r²SCAN gives CuMg2AlS4 (Pmn21) a magnetic moment per atom of 0.00 μB per atom.
HSEsol predicts that In32Sb2Te15S31 (Pmm2) has a magnetic moment per atom of 0.00 μB per atom.
r²SCAN+rVV10 gives cristobalite-like GeSe2 (I-42d) a magnetic moment per atom of 0.00 μB per atom.
vdW-DF3-opt2 gives PdW18S35 (P3m1) a magnetic moment per atom of 0.00 μB per atom.
r²SCAN predicts that CsNa2Lu7O12 (C2/m) has a magnetic moment per atom of 0.00 μB per atom.
r²SCAN+rVV10 predicts that Tb2Ge2O7 (Fd-3m) (remark: 4f moments left out) has a magnetic moment per atom of 0.00 μB per atom.
r²SCAN+rVV10 gives Ba7NiBi2 (Cmc21) a magnetic moment per atom of 0.00 μB per atom.
PBEsol predicts that Sc2Zr3MoN6 (Cmmm) has a magnetic moment per atom of 0.00 μB per atom.